Calculations on the third saddle point along the aqueous H₂O₂-mediated Sc-O bond breaking of ScF₂(H₂O)-OSc(OH)₂(H₂O) (cluster model for Sc₂O₃), with H₂O₂ keeping its O-O bond (3 further explicit waters, etchant at 1 mol/L, a path on which the metal first binds the new group; at this point: H transfer) with ωB97M-V/SMD//B3LYP-D4 yield a Sc-O Wiberg bond order (bond to the leaving group) of 0.46, an intrinsic atomic orbital charge on the central Sc of 1.42 e and an intrinsic atomic orbital charge on the leaving O of -0.82 e.
Calculations on Mg on Al's site next to Sc on Al's site in wurtzite AlN [P63mc] (charge -1, atom: N with 2 Al at 1.83 Å, 1 Sc at 2.00 Å and 1 Mg at 2.04 Å, 2.0 Å from the defect) with r²SCAN yield a Bader charge of N (ground state) of -2.20 e and a change in the Bader charge of N (from the perfect crystal) of 0.20 e.
Calculations on O_i near the o-Hf₀.₅Zr₀.₅O₂(100)/a-SiO₂ interface (0.1 Å into the orthorhombic Hf0.5Zr0.5O2 from interface 1, bonded to 2 Hf + 1 Zr at charge +1, bonded to 1 Hf + 1 Si + 1 Zr at charge -2) with TASK (remark: one site in one model; shallow levels aren't counted; the defect moves or rebonds away from this site) yield a stable charge with the Fermi level at the VBM of orthorhombic Hf0.5Zr0.5O2 of 1 e and a stable charge with the Fermi level at the CBM of orthorhombic Hf0.5Zr0.5O2 of -2 e.
Calculations on gaseous GeCl3(NSi2H6) (name: trichloro(disilylamino)germane) with G0W0@ωB97X-D3(BJ)//ωB97X-D3(BJ) yield a binding energy of occupied level 13 (counted from the highest, with levels of like energy grouped) of 17.2 eV, a binding energy of occupied level 14 (counted from the highest, with levels of like energy grouped) of 18.9 eV and a binding energy of occupied level 15 (counted from the highest, with levels of like energy grouped) of 18.9 eV.
Calculations on OCCH₂CC(O)O* dissociation to CCH₂CC(O)O* + O* at the (100) surface of iridium with harmonic transition-state theory on r²SCAN+rVV10//rev-vdW-DF2 (remark: the same calculation in rev-vdW-DF2 missed its lab check on barriers) yield a log10 of the forward rate constant in s⁻¹ (200 °C) of 1.8, a log10 of the forward rate constant in s⁻¹ (300 °C) of 3.6, a log10 of the forward rate constant in s⁻¹ (400 °C) of 4.8 and a log10 of the backward rate constant in s⁻¹ (300 °C, per site at unit coverages) of 2.5.
With PBEsol on HSE06 geometries, we obtain for Cr replacing Si in 3C-silicon carbide (3C polytype, charge +1, spin 1/2, about D2d symmetry, nucleus: Si with 4 C at 1.88 to 1.92 Å, 3.09 Å from the atom with the most spin, mean of 4 alike) a net spin on the atom (in its Voronoi cell) of -0.001 electrons.
Calculations on Al impurity in Pd₂Si (palladium silicide) [No. 189] (rich limits set by the pure elements or spontaneous vacancies, ignoring other compounds) with RPBE on r²SCAN geometries (remark: not checked against measurements; this route is in doubt) yield an equilibrium activation energy of diffusion as an interstitial, from its most stable site (Pd-rich) of 4.80 eV and an equilibrium activation energy of diffusion as an interstitial, from its most stable site (Si-rich) of 3.08 eV.
Calculations on one H2 molecule on free-standing monolayer 1H-MoS2 with two neighbouring S vacancies in the upper face with r²SCAN+rVV10 (remark: r2SCAN+rVV10 missed its lab check on the few such cases measured; the molecule can also react with the sheet) yield an adsorption energy (in its physisorption well on the upper side, negative if bound) of -0.060 eV.
With LAK on r²SCAN geometries, we obtain for 3C-SiC (F-43m) with Ti on 3.12% of the Si sites (1.5×10²¹ cm⁻³) (periodic array of neutral dopants, at the undoped r2SCAN lattice, no spin-orbit coupling) (remark: not checked against measurements) a shift of the valence band edge on doping (aligned at the host's cores) of -0.101 eV, a spectral weight kept by the valence band edge of 97 %, a share of the valence band edge on Ti of 2.6 %, a shift of the conduction band edge on doping (aligned at the host's cores) of -0.022 eV, a spectral weight kept by the conduction band edge of 91 % and a share of the conduction band edge on Ti of 8.3 %.
With r²SCAN, we obtain for In on Zn's site in zinc-blende ZnSe [F-43m] (charge +1) a distance from In to Se (the 4 nearest Se) of 2.59 Å and a stretching force constant between In and Se (the 4 nearest Se) of 6.0 eV/Å².
Calculations on the reaction Mo(NH3)P(PF3)3* → Mo(NH3)(PF3)3* + P* on Mo/N-terminated β-Mo2N(001) with rev-vdW-DF2 (remark: this method puts whole depositions too far uphill) yield a reaction energy (each species adsorbed separately) of -0.47 eV.
With rev-vdW-DF2//r²SCAN+rVV10, we obtain for SiMe3(NMe2) adsorbed on amorphous Si3N4 with 4.3 F and 4.3 NH per nm² (coverage 0.86 per nm², intact) (remark: not checked against measurements; one small patch, and a learned potential made the glass; the surface is metastable, as it has a lower form) an adsorption energy (negative if bound) of -0.70 eV.